{"formula": "cubic TiCrNiAl", "sg": "F-43m", "case": "under uniaxial strain of +1.2% in the [001] direction", "xc": "WC", "electronic density of states near the Fermi level (within about 0.2 eV) [states/eV per atom]": 1.761, "average Fermi velocity [10⁵ m/s]": 1.307, "spin polarisation near the Fermi level [%]": -63.04, "largest on-site spin moment [μB]": 1.433}
{"formula": "hexagonal Ga2C", "sg": "P63/mmc", "xc": "TM", "electronic density of states near the Fermi level (within about 0.2 eV) [states/eV per atom]": 0.083}
{"formula": "Ge2Si3C3", "sg": "P3m1", "case": "+3% shear strain between [11-20] and [1-100]", "xc": "r²SCAN", "electronic density of states near the Fermi level (within about 0.2 eV) [states/eV per atom]": 0.211, "E_strained − E_unstrained [meV atom⁻¹]": 4.242, "shear stress [GPa]": 3.481}
{"formula": "CaF2-type cobalt disilicide", "case": "-1% biaxial strain parallel to (001)", "xc": "WC", "electronic density of states near the Fermi level (within about 0.2 eV) [states/eV per atom]": 0.342, "average Fermi velocity [10⁵ m/s]": 7.471}
{"formula": "rhombohedral Ti2GaN", "sg": "R3m", "xc": "r²SCAN", "electronic density of states near the Fermi level (within about 0.2 eV) [states/eV per atom]": 0.446, "average Fermi velocity [10⁵ m/s]": 3.592, "polarization-averaged intraband plasma energy [eV]": 3.773, "free-carrier plasma energy in the ab plane [eV]": 4.196, "Drude plasma energy ħω_p along the c axis [eV]": 2.739, "product of resistivity and electron mean free path, averaged over directions [10⁻¹⁶ Ω m²]": 14.79}
{"formula": "rhombohedral BaIrNiCu", "sg": "R3m", "xc": "HSE12+SOC", "electronic density of states near the Fermi level (within about 0.2 eV) [states/eV per atom]": 0.243, "average Fermi velocity [10⁵ m/s]": 6.385}
{"formula": "tetragonal NbVRu2", "sg": "P4/mmm", "xc": "DFT-LDA", "electronic density of states near the Fermi level (within about 0.2 eV) [states/eV per atom]": 1.529, "average Fermi velocity [10⁵ m/s]": 3.345}
{"formula": "rhombohedral LaNiCuGa", "sg": "R3m", "case": "under uniaxial strain of -3% in the [1-100] direction", "xc": "r²SCAN", "electronic density of states near the Fermi level (within about 0.2 eV) [states/eV per atom]": 0.687, "average Fermi velocity [10⁵ m/s]": 4.041, "E_strained − E_unstrained [meV atom⁻¹]": 6.438, "applied uniaxial stress (σ > 0 for tension) [GPa]": -3.720}
{"formula": "tetragonal ZrTiGe", "sg": "I4/mmm", "xc": "r²SCAN", "electronic density of states near the Fermi level (within about 0.2 eV) [states/eV per atom]": 0.941}
{"formula": "orthorhombic Ni5AgSn2", "sg": "Amm2", "xc": "optB88-vdW", "electronic density of states near the Fermi level (within about 0.2 eV) [states/eV per atom]": 0.623}
{"formula": "tetragonal YIrInGa4", "sg": "P4/mmm", "xc": "r²SCAN", "electronic density of states near the Fermi level (within about 0.2 eV) [states/eV per atom]": 0.256}
{"formula": "rhombohedral Hf3O", "sg": "R-3c", "xc": "rev-vdW-DF2", "electronic density of states near the Fermi level (within about 0.2 eV) [states/eV per atom]": 0.298}
{"formula": "tetragonal V3Cu2", "sg": "I4/mmm", "case": "at 6 GPa", "xc": "DFT-LDA", "electronic density of states near the Fermi level (within about 0.2 eV) [states/eV per atom]": 0.694}
{"formula": "tetragonal Pd5Ni", "sg": "P4/mmm", "xc": "r²SCAN", "electronic density of states near the Fermi level (within about 0.2 eV) [states/eV per atom]": 1.106, "spin polarisation near the Fermi level [%]": -63.42, "shear modulus (VRH average) [GPa]": 50.99, "Young's modulus E in the Hill approximation [GPa]": 140.1, "elastic modulus C11 [GPa]": 275.1, "elastic modulus C12 [GPa]": 113.1}
{"formula": "hexagonal Zr3Ti3Ge2As", "sg": "P-62m", "case": "+1% biaxial strain parallel to (0001)", "xc": "HISS", "electronic density of states near the Fermi level (within about 0.2 eV) [states/eV per atom]": 0.245, "E_strained − E_unstrained [meV atom⁻¹]": 3.345, "mean in-plane stress σ_∥ (positive = tensile) [GPa]": 2.734}
{"formula": "tetragonal Pd5Cu", "sg": "P4/mmm", "xc": "r²SCAN", "electronic density of states near the Fermi level (within about 0.2 eV) [states/eV per atom]": 1.695}
{"formula": "hexagonal MgLu2N", "sg": "P63/mmc", "xc": "HSE", "remark": "doubtful: the k-mesh, or the interpolation on it, may be too coarse", "electronic density of states near the Fermi level (within about 0.2 eV) [states/eV per atom]": 0.703}
{"formula": "trigonal YCu3As2", "sg": "P-3m1", "xc": "WC", "electronic density of states near the Fermi level (within about 0.2 eV) [states/eV per atom]": 0.090}
{"formula": "hexagonal CaCd5", "sg": "P6/mmm", "xc": "WC", "electronic density of states near the Fermi level (within about 0.2 eV) [states/eV per atom]": 0.389}
{"formula": "orthorhombic Cr4N", "sg": "Cmmm", "xc": "TPSS", "electronic density of states near the Fermi level (within about 0.2 eV) [states/eV per atom]": 1.107}
{"formula": "Au2Br3Cl", "sg": "Pm", "case": "at 8 GPa", "xc": "rVV10", "electronic density of states near the Fermi level (within about 0.2 eV) [states/eV per atom]": 0.497}
{"formula": "rhombohedral BaRhAu2", "sg": "R-3m", "xc": "GGA-PBEsol", "electronic density of states near the Fermi level (within about 0.2 eV) [states/eV per atom]": 0.632, "average Fermi velocity [10⁵ m/s]": 4.611, "shear modulus (VRH average) [GPa]": 27.01, "Young's modulus E in the Hill approximation [GPa]": 71.37, "elastic modulus C11 [GPa]": 165.0, "elastic modulus C12 [GPa]": 58.89}
{"formula": "Pt3Cd", "sg": "Pm-3m", "case": "on the lattice of Pt3In", "xc": "GGA-PBEsol", "remark": "doubtful", "electronic density of states near the Fermi level (within about 0.2 eV) [states/eV per atom]": 0.989, "average Fermi velocity [10⁵ m/s]": 3.955}
{"formula": "tetragonal TiTa3", "sg": "P4/mmm", "xc": "WC", "electronic density of states near the Fermi level (within about 0.2 eV) [states/eV per atom]": 1.617, "average Fermi velocity [10⁵ m/s]": 4.135}